DFT results

1. bare (100) face of TiN, surface Ti atom (bonded to H and 5 N; 0.1 Å above the adsorbate-free surface's top heavy atom) beside reacted HF (split into F (on Ti) and H (on Ti)), coverage 0.86 per nm²: r2SCAN ΔSCF on r2SCAN+rVV10 geometries (remark: its lab check passed, but had no case like this; its calibration, in a metal, may not carry over; other products may be lower) titanium 2p3/2 electron binding energy below the Fermi level after calibration against a single experimental peak 455.03 eV